Cd₄S₃Se [No. 156] | HSE06 hybrid DFT | calculated energy band gap 1.8 eV
HfSTe [No. 156] | DFT-LDA | volume per atom 24 Å³/atom
Ag₃Au [No. 194] | LDA (VWN) (remark: doubtful) | N(E) within ~0.2 eV of E_F 0.311 states/eV per atom
Bi5As3 [R3m] | PET-OMAD-S (machine-learned potential) | elastic stiffness c44 21.17 GPa
HInO₂ [No. 31] | DFT (PBEsol) (remark: without LO-TO splitting) | highest optical phonon frequency at Γ 1843 cm^-1
Sn₃Mg₄SiAs₈ [No. 156] | DFT (PBE) | B_0 44 GPa
Zr₂Zn [No. 139], in the unit cell of AuZr₂ | SevenNet-0 (machine-learned potential) | lowest zone-centre optic mode frequency (negative when imaginary) 127.4 cm^-1
TiHfO₄ [No. 7], [001] axis strained uniaxially by -0.75% | DFT (PBEsol) | volume per atom 10 Å³/atom
hexagonal diamond Si [No. 194], +2.4% [11̄00] uniaxial strain, lateral dimensions fixed | DFT (PBE) | strain energy 6.419 meV per atom | uniaxial stress (+ tensile, − compressive) 4.135 GPa
Sn₂CaSrO₆ [No. 225], under 2.5 GPa | HSE06@PBE | calculated energy band gap 3.5 eV
Al₄RhCo₃ [No. 229] | DFT (PBE) | lowest zone-centre optic mode frequency (negative when imaginary) 170.0 cm^-1
zinc blende SiGe, [111] axis strained uniaxially by -2% | DFT (PBEsol) | strain energy 4.415 meV per atom | uniaxial stress (+ tensile, − compressive) -3.269 GPa
Ga₂ZnS₂Se₂ [No. 35] | DFT-LDA | B_0 57 GPa
VAlSe₄ [No. 82], -2.4% biaxial strain parallel to (001) | PET-OMAD-S+D3(BJ) (machine-learned potential) | strain energy 3.547 meV per atom | average in-plane normal stress (+ tensile, − compressive) -1.075 GPa
Ni₂PdRuGe₄ [No. 6], +1.5% biaxial strain parallel to (001) | r2SCAN meta-GGA | N(E) within ~0.2 eV of E_F 0.361 states/eV per atom | strain energy 4.466 meV per atom | average in-plane normal stress (+ tensile, − compressive) 3.320 GPa
NbTaO₅ [No. 25], [001] axis strained uniaxially by +1% | DFT (PBE) | hole effective mass (harmonic mean over directions) 1.913 m₀ | strain energy 1.048 meV per atom | uniaxial stress (+ tensile, − compressive) 2.704 GPa